Computed values

## N-Nb2O5, +3% equibiaxial strain in (100)
LDA results
calculated smallest direct gap: 1.857 eV
measured: unstrained Nb2O5 (orthorhombic, Pbam): band gap 3.5 eV